Calculated properties

r²SCAN+D3(BJ) gives neutral V<sub>O</sub> in FrInO<sub>2</sub> in I-42d, #122 (32-atom cell, from the pure elements) (remark: doubtful: it includes the strain energy of another functional's geometry) an energy of formation of 3.3 eV.

PET-OMat-S (machine-learned potential) gives the (010) face of In<sub>2</sub>MnTeO<sub>8</sub> in Cmmm, #65 (10.4 Å film) a γ<sub>surf</sub> of 0.4 J m-2.

HSE12s gives a neutral Al vacancy (next to 9 Al and 3 Cu) in TiCuAl2 in P1 (36-atom cell) an average DOS within approximately ±0.4 eV of the Fermi level of 0.557 states/eV per atom.

DFT-PBEsol gives N<sub>O</sub> (next to 2 Sc and 1 W) in Sc<sub>2</sub>WBiO<sub>8</sub> in Cmmm, #65 (1 in 16) an average DOS within approximately ±0.4 eV of the Fermi level of 0.182 states/eV per atom.